Calculations on Sc4PdSnO in Cmcm with r2SCAN meta-GGA yield an unscreened plasma energy of the conduction electrons of 1.26 eV, a minimum principal-axis bare plasma energy ħω_p,min of 0.87 eV, an energy of the lowest plasmon mode of 9.12 eV, a fraction of incident sunlight absorbed by an opaque specimen of 50 %, a light transmittance τv of a 10 nm layer of 28 % and a width of the hyperbolic region of 0.00 eV.

Calculations on Ca3Zn2Ga3 in Cmcm, #63 with r2SCAN meta-GGA yield a calculated E_gap of 0.0 eV.